DFT results

r2SCAN ΔSCF run on 4H-SiC (P63mc), N on C's site next to interstitial O, 4H polytype, charge +1, on the C site with 4 Si at 1.88 to 1.90 Å, atom: O with 1 C at 1.42 Å and 1 Si at 1.59 Å, part of the defect (remark: such values missed their lab check) finished: O 1s BE shift referenced to the oxygen-on-carbon defect with charge +2 = -1.48 eV, initial-state contribution to the O 1s core-level shift relative to substitutional O on the C site in charge state +2 = -2.28 eV, final-state contribution to the O 1s core-level shift relative to O on the C site in charge state +2 = 0.80 eV
HSE06 ΔSCF on r2SCAN+rVV10 geometries run on hydroxylated wurtzite ZnO(0001) (5.6 bridging OH/nm²), O atom (in C2H5O3Zn; bonded to 2 O) of the adsorbed product of the step O-ZnEt* + O3 → O-Zn(OOOEt)* (earlier: ZnEt2 binds at O-H and loses Et as C2H6), areal coverage of 0.92 per square nanometer (remark: not checked against measurements; the slab has an unscreened polarization field; the product may have lower forms; less sure, as electrons probably drifted into a level that the hole pulls down) finished: core-level O 1s binding-energy shift (relative to O bonded to 2 O in gaseous O3) = -10.10 eV
LAK ΔSCF on r2SCAN geometries run on In-Ga-Zn oxide (amorphous, 2:1:3 metal atomic ratio), O atom (of a hydroxyl; neighbours Zn at 1.98 Å (which has 4 O), Zn at 2.00 Å (4 O), Zn at 2.09 Å (4 O); H at 1.022 Å; 1.02 Å from the defect) at interstitial H (charge +1; as a hydroxyl; nearest metals Zn at 2.3 Å, Zn at 2.3 Å, Zn at 2.7 Å, Zn at 2.7 Å and Ga at 2.8 Å) (remark: a learned potential made the glass; without the cell's charged background, about 0.2 eV higher per unit of positive charge) finished: O 1s XPS binding energy shift vs. the mean over O atoms in the defect-free film = 1.01 eV
r2SCAN ΔSCF on r2SCAN+rVV10 geometries run on α-cristobalite SiO2(101) slab with single (Q3) silanols at a coverage of 4.9 nm⁻², O atom (in H3O3Si; bonded to 2 O) of the adsorbed product of the step O-SiH3* + O3 → O-SiH2(OOOH)* (earlier: SiH3(NiPr2) binds at O-H and loses NiPr2 as HNiPr2), areal coverage of 0.61 per square nanometer (remark: not checked against measurements; the product may have lower forms; less sure, as electrons probably drifted into a level that the hole pulls down) finished: core-level O 1s binding-energy shift (relative to O bonded to 2 O in gaseous O3) = -6.24 eV, final-state (screening) part of the O 1s shift (relative to O bonded to 2 O in gaseous O3) = -1.85 eV
LAK ΔSCF on r2SCAN geometries run on amorphous ternary oxide containing indium and zinc in a mole ratio of 1 to 1, O atom (of a hydroxyl; neighbours Zn at 1.96 Å (which has 4 O), Zn at 2.03 Å (5 O), Zn at 2.07 Å (5 O); H at 1.017 Å; 1.02 Å from the defect) at interstitial H (charge +1; as a hydroxyl; nearest metals Zn at 2.2 Å, Zn at 2.4 Å, Zn at 2.5 Å, In at 2.6 Å and In at 2.7 Å) (remark: a learned potential made the glass; includes a lasting rearrangement of the glass; without the cell's charged background, about 0.2 eV higher per unit of positive charge) finished: O 1s XPS binding energy shift vs. the mean over O atoms in the defect-free film = 1.42 eV
HSE06 ΔSCF on r2SCAN geometries run on In-Ga-Zn oxide (amorphous, 2:2:1 metal atomic ratio), O atom (neighbours Zn at 1.95 Å (which has 4 O), In at 2.11 Å (5 O), In at 2.16 Å (6 O), In at 2.24 Å (6 O)), quenched, defect-free, sample ID 3 (remark: not checked against measurements; a learned potential made the glass) finished: O 1s XPS binding energy shift vs. the mean over O atoms in the defect-free film = 0.20 eV
r2SCAN ΔSCF run on amorphous InGaZnO4, O atom (neighbours Ga at 1.87 Å (which has 4 O), In at 2.16 Å (5 O), Zn at 2.26 Å (5 O), In at 2.34 Å (5 O); 2.39 Å from the defect) at an O vacancy (charge +2; the missing O was bonded to 3 In and 1 Zn; nearest metals Zn at 1.7 Å, In at 2.2 Å, In at 2.3 Å, Ga at 3.1 Å and Ga at 3.3 Å) (remark: not checked against measurements; a learned potential made the glass; includes a lasting rearrangement of the glass; without the cell's charged background, about 0.2 eV higher per unit of positive charge) finished: O 1s XPS binding energy shift vs. the mean over O atoms in the defect-free film = 0.22 eV
r2SCAN ΔSCF on HSE06 geometries run on HfO2/SiO2 on Si(001) (model 2), O atom (bonded to 2 Si at 1.62 to 1.64 Å with an angle of 142°; 0.2 Å into the amorphous HfO2 from the SiO2/HfO2 interface nearest the channel's lower face) in a stack (remark: atoms' shifts narrowly missed their lab check; one small model of the interface; includes this model's interface dipole) finished: O 1s core-level shift relative to the mean binding energy inside the amorphous SiO2 on the channel's top face = -0.37 eV